With Stillinger-Weber (force field), we obtain for Cd3Zn3S4Se2 (No. 8) a Voigt–Reuss–Hill shear modulus of 35.44 GPa, a Hill-averaged Young's modulus of 90.80 GPa, a Hill-averaged Poisson ratio of 0.281, a longitudinal sound velocity v_l (polycrystalline) of 4.882 km/s, a polycrystalline transverse sound velocity of 2.695 km/s and a Debye temperature Θ_D from the average sound velocity of 313.3 K.
Calculations on Cd2HgZn3S6 (No. 6) with MACE-MPA-0 (machine-learned potential) yield a Voigt–Reuss–Hill shear modulus of 21.05 GPa, a Hill-averaged Young's modulus of 56.26 GPa and a Hill-averaged Poisson ratio of 0.336.